1. MgBeSi2AsP3 (P1): PBEsol me* 0.42 m₀
2. CrPt (P4/mmm), (101) surface plane, 8.7 Å slab: PBEsol (remark: not the ground state; doubtful: the cells may be in different spin or electronic states, so their differences needn't come from the stated change) electron work function 5.21 eV